Computed values

According to DFT-HSE06, an O-vacancy defect with NH added, near the a-HfO₂/a-In₂O₃ heterointerface (1.0 Å into the amorphous HfO2 from interface 1) (remark: one site in one model; a lower structure may be missing; the passivant doesn't stay bonded at the defect; its depth differs with its charge; not checked against measurements) has a binding energy with respect to a gas-phase NH radical (positive when bound) for E_F at the valence band edge of amorphous In₂O₃ of 5.28 eV and a binding energy with respect to the gas-phase NH radical (positive when bound) for a Fermi level in the middle of the amorphous In₂O₃ band gap of 3.24 eV.
At the r²SCAN with semicore states level, a Zn atom (bonded to 5 O at 1.98 to 2.22 Å) in amorphous 2:1:1 indium-gallium-zinc oxide (defect-free, quenched sample 1) (remark: such values missed their lab check; a learned potential made the glass) shows a ⁶⁷Zn quadrupole coupling constant (C_Q) of 19.1 MHz.